First-principles data

formula; space group; case; functional; remark; result
palladium silicide; P-62m; vacancy-assisted hafnium migration, on Pd's site, paired with a vacancy of Pd, rich limits set by the pure elements or spontaneous vacancies, ignoring other compounds; PBEsol on r2SCAN geometries; "the same calculation in r2SCAN missed its lab check; the whole cell distorts, so it may depend on the cell's size; diffusion in real samples may be far faster"; "diffusion activation energy at the equilibrium vacancy concentration under Pd-rich conditions 3.18 eV; diffusion activation energy at the equilibrium vacancy concentration under Si-rich conditions 2.04 eV"
dititanium nitride; P4_2/mnm; vacancy-assisted lanthanum migration, on Ti's site, paired with a vacancy of Ti, rich limits set by the pure elements or spontaneous vacancies, ignoring other compounds; RPBE on r2SCAN geometries; "the same calculation in r2SCAN missed its lab check; diffusion in real samples may be far faster"; "diffusion activation energy at the equilibrium vacancy concentration under Ti-rich conditions 5.08 eV; diffusion activation energy at the equilibrium vacancy concentration under N-rich conditions 3.30 eV"
hafnium monocarbide; Fm-3m; vacancy-assisted rhodium migration, on C's site, paired with a vacancy of C, rich limits set by the pure elements or spontaneous vacancies, ignoring other compounds; r2SCAN; "this method missed its lab check; diffusion in real samples may be far faster"; "diffusion activation energy at the equilibrium vacancy concentration under Hf-rich conditions 3.01 eV; diffusion activation energy at the equilibrium vacancy concentration under C-rich conditions 4.46 eV"
titanium disilicide; Cmcm; vacancy-assisted lanthanum migration, on Si's site, paired with a vacancy of Si, axes a < c < b, rich limits set by the pure elements or spontaneous vacancies, ignoring other compounds; PBEsol on r2SCAN geometries; "the same calculation in r2SCAN missed its lab check; diffusion in real samples may be far faster"; "diffusion activation energy at the equilibrium vacancy concentration under Ti-rich conditions 0.17 eV; diffusion activation energy at the equilibrium vacancy concentration under Si-rich conditions 1.18 eV"
TiTaN2; I4_1/amd; nitrogen-vacancy-assisted migration of nitrogen-site silicon, an ordered alloy; PBEsol on r2SCAN geometries; "the same calculation in r2SCAN missed its lab check; diffusion in real samples may be far faster"; activation energy of diffusion with equilibrium vacancies, referenced to N2 4.58 eV
NbN; P-6m2; Hf migration by the vacancy mechanism, on Nb's site, paired with a vacancy of Nb, rich limits set by the pure elements or spontaneous vacancies, ignoring other compounds; PBEsol on r2SCAN geometries; "the same calculation in r2SCAN missed its lab check; diffusion in real samples may be far faster"; "diffusion activation energy at the equilibrium vacancy concentration under Nb-rich conditions 6.52 eV; diffusion activation energy at the equilibrium vacancy concentration under N-rich conditions 3.86 eV"
tantalum hemicarbide; P-3m1; vacancy-assisted platinum migration, on Ta's site, paired with a vacancy of Ta, rich limits set by the pure elements or spontaneous vacancies, ignoring other compounds; r2SCAN; "this method missed its lab check; diffusion in real samples may be far faster"; "diffusion activation energy at the equilibrium vacancy concentration under Ta-rich conditions 7.53 eV; diffusion activation energy at the equilibrium vacancy concentration under C-rich conditions 6.44 eV"
hafnium diboride; P6/mmm; vacancy-assisted manganese migration, on Hf's site, paired with a vacancy of Hf, rich limits set by the pure elements or spontaneous vacancies, ignoring other compounds; r2SCAN; "this method missed its lab check; may not be converged with the cell's size; diffusion in real samples may be far faster"; "diffusion activation energy at the equilibrium vacancy concentration under Hf-rich conditions 10.20 eV; diffusion activation energy at the equilibrium vacancy concentration under B-rich conditions 6.99 eV"
tantalum mononitride; P-62m; vacancy-assisted cobalt migration, on Ta's site, paired with a vacancy of Ta, rich limits set by the pure elements or spontaneous vacancies, ignoring other compounds; PBEsol on r2SCAN geometries; "the same calculation in r2SCAN missed its lab check; may not be converged with the cell's size; a lower path may be missing; diffusion in real samples may be far faster"; "diffusion activation energy at the equilibrium vacancy concentration under Ta-rich conditions 6.65 eV; diffusion activation energy at the equilibrium vacancy concentration under N-rich conditions 3.96 eV"
Ni2Al3; P-3m1; aluminum vacancy diffusion, self-diffusion, rich limits set by the pure elements or spontaneous vacancies, ignoring other compounds; PBEsol on r2SCAN geometries; "the same calculation in r2SCAN missed its lab check; diffusion in real samples may be far faster"; "diffusion activation energy at the equilibrium vacancy concentration under Ni-rich conditions 2.67 eV; diffusion activation energy at the equilibrium vacancy concentration under Al-rich conditions 3.70 eV"
rhodium silicide; Pnma; vacancy-assisted titanium migration, on Rh's site, paired with a vacancy of Rh, axes b < a < c, rich limits set by the pure elements or spontaneous vacancies, ignoring other compounds; optB86b-vdW on r2SCAN geometries; "the same calculation in r2SCAN missed its lab check; an upper bound; diffusion in real samples may be far faster"; "diffusion activation energy at the equilibrium vacancy concentration under Rh-rich conditions 5.40 eV; diffusion activation energy at the equilibrium vacancy concentration under Si-rich conditions 3.83 eV"
trinickel silicide; Pm-3m; vacancy-assisted yttrium migration, on Ni's site, paired with a vacancy of Ni, rich limits set by the pure elements or spontaneous vacancies, ignoring other compounds; PBEsol on r2SCAN geometries; "the same calculation in r2SCAN missed its lab check; diffusion in real samples may be far faster"; "diffusion activation energy at the equilibrium vacancy concentration under Ni-rich conditions 2.30 eV; diffusion activation energy at the equilibrium vacancy concentration under Si-rich conditions 1.59 eV"
ZrSi2; Cmcm; Ca migration by the vacancy mechanism, on Si's site, paired with a vacancy of Si, axes c < a < b, rich limits set by the pure elements or spontaneous vacancies, ignoring other compounds; PBEsol on r2SCAN geometries; "the same calculation in r2SCAN missed its lab check; diffusion in real samples may be far faster"; "diffusion activation energy at the equilibrium vacancy concentration under Zr-rich conditions 0.75 eV; diffusion activation energy at the equilibrium vacancy concentration under Si-rich conditions 1.89 eV"
titanium diboride; P6/mmm; vacancy-assisted yttrium migration, on Ti's site, paired with a vacancy of Ti, rich limits set by the pure elements or spontaneous vacancies, ignoring other compounds; PBEsol on r2SCAN geometries; "the same calculation in r2SCAN missed its lab check; may not be converged with the cell's size; diffusion in real samples may be far faster"; "diffusion activation energy at the equilibrium vacancy concentration under Ti-rich conditions 11.69 eV; diffusion activation energy at the equilibrium vacancy concentration under B-rich conditions 8.30 eV"
ScAl; Pm-3m; vacancy-assisted beryllium migration, on Al's site, paired with a vacancy of Al, rich limits set by the pure elements or spontaneous vacancies, ignoring other compounds; r2SCAN; "this method missed its lab check; the whole cell distorts, so it may depend on the cell's size; an upper bound; diffusion in real samples may be far faster"; "diffusion activation energy at the equilibrium vacancy concentration under Sc-rich conditions 3.27 eV; diffusion activation energy at the equilibrium vacancy concentration under Al-rich conditions 4.25 eV"
molybdenum mononitride; Pnma; vacancy-assisted rhenium migration, on Mo's site, paired with a vacancy of Mo, axes b < c < a, rich limits set by the pure elements or spontaneous vacancies, ignoring other compounds; PBEsol on r2SCAN geometries; "the same calculation in r2SCAN missed its lab check; the perfect host can distort, which makes this less sure; diffusion in real samples may be far faster"; "diffusion activation energy at the equilibrium vacancy concentration under Mo-rich conditions 3.95 eV; diffusion activation energy at the equilibrium vacancy concentration under N-rich conditions 2.88 eV"
niobium(IV) carbide; Fm-3m; vacancy-assisted vanadium migration, on Nb's site, paired with a vacancy of Nb, rich limits set by the pure elements or spontaneous vacancies, ignoring other compounds; r2SCAN; "this method missed its lab check; diffusion in real samples may be far faster"; "diffusion activation energy at the equilibrium vacancy concentration under Nb-rich conditions 7.53 eV; diffusion activation energy at the equilibrium vacancy concentration under C-rich conditions 7.47 eV"
Ti2AlC; P6_3/mmc; vacancy-assisted iridium migration, on Al's site, paired with a vacancy of Al; PBEsol on r2SCAN geometries; "the same calculation in r2SCAN missed its lab check; diffusion in real samples may be far faster"; activation energy of diffusion with equilibrium vacancies, referenced to bulk Al 3.63 eV
W2C; P-31m; Re migration by the vacancy mechanism, on W's site, paired with a vacancy of W, rich limits set by the pure elements or spontaneous vacancies, ignoring other compounds; RPBE on r2SCAN geometries; "the same calculation in r2SCAN missed its lab check; diffusion in real samples may be far faster"; "diffusion activation energy at the equilibrium vacancy concentration under W-rich conditions 3.88 eV; diffusion activation energy at the equilibrium vacancy concentration under C-rich conditions 3.82 eV"
ruthenium aluminide; Pm-3m; vacancy-assisted zirconium migration, on Al's site, paired with a vacancy of Al, rich limits set by the pure elements or spontaneous vacancies, ignoring other compounds; RPBE on r2SCAN geometries; "the same calculation in r2SCAN missed its lab check; a structure wasn't relaxed in its final electronic state; an upper bound; the vacancy wasn't relaxed in its final electronic state; diffusion in real samples may be far faster"; "diffusion activation energy at the equilibrium vacancy concentration under Ru-rich conditions 5.15 eV; diffusion activation energy at the equilibrium vacancy concentration under Al-rich conditions 6.41 eV"
Ru2Al3; I4/mmm; Sn migration by the vacancy mechanism, on Al's site, paired with a vacancy of Al, rich limits set by the pure elements or spontaneous vacancies, ignoring other compounds; PBEsol on r2SCAN geometries; "the same calculation in r2SCAN missed its lab check; an upper bound; diffusion in real samples may be far faster"; "diffusion activation energy at the equilibrium vacancy concentration under Ru-rich conditions 3.12 eV; diffusion activation energy at the equilibrium vacancy concentration under Al-rich conditions 4.24 eV"
ruthenium monosilicide; Pm-3m; vacancy-assisted aluminum migration, on Ru's site, paired with a vacancy of Ru, rich limits set by the pure elements or spontaneous vacancies, ignoring other compounds; PBEsol on r2SCAN geometries; "the same calculation in r2SCAN missed its lab check; may not be converged with the cell's size; an upper bound; diffusion in real samples may be far faster"; "diffusion activation energy at the equilibrium vacancy concentration under Ru-rich conditions 5.15 eV; diffusion activation energy at the equilibrium vacancy concentration under Si-rich conditions 4.23 eV"
niobium disilicide; P6_222; vacancy-assisted molybdenum migration, on Nb's site, paired with a vacancy of Nb, rich limits set by the pure elements or spontaneous vacancies, ignoring other compounds; PBEsol on r2SCAN geometries; "the same calculation in r2SCAN missed its lab check; an upper bound; diffusion in real samples may be far faster"; "diffusion activation energy at the equilibrium vacancy concentration under Nb-rich conditions 8.81 eV; diffusion activation energy at the equilibrium vacancy concentration under Si-rich conditions 6.83 eV"
IrO2; P42/mnm; Mg migration by the vacancy mechanism, on Ir's site, paired with a vacancy of Ir, rich limits set by the pure elements or spontaneous vacancies, ignoring other compounds; optB86b-vdW on r2SCAN geometries; "the same calculation in r2SCAN missed its lab check; a structure wasn't relaxed in its final electronic state; diffusion in real samples may be far faster"; "diffusion activation energy at the equilibrium vacancy concentration under Ir-rich conditions 7.90 eV; diffusion activation energy at the equilibrium vacancy concentration under O-rich conditions 5.06 eV"